Computed values

gaseous LaS, name: lanthanum monosulfide by PBE0-D3(BJ)//ωB97X-D3(BJ) (remark: not checked against measurements) → vertical ionisation energy (VIE) 5.65 eV, ionization energy (adiabatic) 5.58 eV, electron affinity at the fixed neutral geometry 1.19 eV, adiabatic electron affinity 1.20 eV, VDE of the anion 1.24 eV
gaseous YH2(OH), name: dihydrido(hydroxo)yttrium by CCSD(T)//ωB97X-D3(BJ) (remark: not checked against measurements) → vertical ionisation energy (VIE) 9.15 eV, adiabatic IE with rearrangement upon ionization 7.10 eV, electron affinity at the fixed neutral geometry 0.35 eV, adiabatic electron affinity 0.70 eV, VDE of the anion 0.86 eV
gaseous Ti(NCO)(OMe)3, name: (isocyanato)trimethoxotitanium by PBE0-D3(BJ)//ωB97X-D3(BJ) (remark: not checked against measurements) → vertical ionisation energy (VIE) 9.60 eV, ionization energy (adiabatic) 9.18 eV, electron affinity at the fixed neutral geometry 0.01 eV, adiabatic electron affinity 0.97 eV, VDE of the anion 1.81 eV
gaseous SnMe(NMe2)2, name: bis(dimethylamido)(methyl)tin by B2GP-PLYP-D3(BJ)//ωB97X-D3(BJ) (remark: not checked against measurements) → vertical ionisation energy (VIE) 6.74 eV, ionization energy (adiabatic) 5.98 eV, electron affinity at the fixed neutral geometry 1.25 eV, adiabatic electron affinity 1.94 eV, VDE of the anion 2.56 eV
gaseous SiHFCl2, name: dichlorofluorosilane by ωB97M-V//ωB97X-D3(BJ) → vertical ionisation energy (VIE) 12.20 eV, ionization energy (adiabatic) 11.54 eV, adiabatic electron affinity 0.24 eV
gaseous InS, name: indium monosulfide by CCSD(T)//ωB97X-D3(BJ) (remark: not checked against measurements) → vertical ionisation energy (VIE) 8.81 eV, ionization energy (adiabatic) 8.29 eV, electron affinity at the fixed neutral geometry 2.65 eV, adiabatic electron affinity 2.67 eV, VDE of the anion 2.68 eV
gaseous Sr(OH), name: hydroxostrontium by PBE0-D3(BJ)//ωB97X-D3(BJ) (remark: not checked against measurements) → vertical ionisation energy (VIE) 5.20 eV, ionization energy (adiabatic) 5.10 eV, electron affinity at the fixed neutral geometry 0.72 eV, adiabatic electron affinity 0.74 eV, VDE of the anion 0.77 eV
gaseous IrCl3(NH2), name: amidotrichloroiridium by r2SCAN-D4//ωB97X-D3(BJ) (remark: not checked against measurements) → vertical ionisation energy (VIE) 9.20 eV, ionization energy (adiabatic) 8.84 eV, electron affinity at the fixed neutral geometry 3.00 eV
gaseous S(NH2)2, name: diamidosulfur by PBE0-D3(BJ)//ωB97X-D3(BJ) (remark: not checked against measurements) → vertical ionisation energy (VIE) 9.02 eV, ionization energy (adiabatic) 7.93 eV
gaseous TiF4(PH3), name: tetrafluoro(phosphine)titanium by r2SCAN-D4//ωB97X-D3(BJ) (remark: not checked against measurements) → vertical ionisation energy (VIE) 10.97 eV, adiabatic ionization potential (cation consists of loosely bound fragments) 9.50 eV, electron affinity at the fixed neutral geometry 0.39 eV, adiabatic electron affinity (anion is a weakly bound complex of fragments) 1.12 eV, E(neutral) − E(anion) at the optimised anion geometry (weakly bound fragments) 2.23 eV
gaseous GeH2I, name: iodogermyl radical by r2SCAN-D4//ωB97X-D3(BJ) (remark: not checked against measurements) → vertical ionisation energy (VIE) 8.50 eV, ionization energy (adiabatic) 7.80 eV, adiabatic electron affinity 2.44 eV
gaseous GeF3(OH), name: trifluoro(hydroxy)germane by r2SCAN-D4//ωB97X-D3(BJ) (remark: not checked against measurements) → vertical ionisation energy (VIE) 13.13 eV, ionization energy (adiabatic) 12.39 eV, adiabatic electron affinity 1.20 eV, VDE of the anion 3.30 eV
gaseous HNiPr2, name: diisopropylamine by ωB97M-V//ωB97X-D3(BJ) → vertical ionisation energy (VIE) 8.43 eV, ionization energy (adiabatic) 7.74 eV
gaseous Rh(C2H4), name: (ethylene)rhodium by r2SCAN-D4//ωB97X-D3(BJ) (remark: not checked against measurements) → vertical ionisation energy (VIE) 7.21 eV, ionization energy (adiabatic) 7.17 eV, electron affinity at the fixed neutral geometry 0.61 eV, adiabatic electron affinity 0.66 eV, VDE of the anion 0.64 eV
gaseous SiCl2(OEt), name: dichloro(ethoxo)silicon by r2SCAN-D4//ωB97X-D3(BJ) (remark: not checked against measurements) → vertical ionisation energy (VIE) 8.48 eV, ionization energy (adiabatic) 7.25 eV, electron affinity at the fixed neutral geometry 1.12 eV, adiabatic electron affinity 2.32 eV, VDE of the anion 3.26 eV
gaseous AuF, name: gold monofluoride by r2SCAN-D4//ωB97X-D3(BJ) (remark: not checked against measurements; includes a large, rough spin-orbit shift) → vertical ionisation energy (VIE) 10.97 eV, ionization energy (adiabatic) 10.89 eV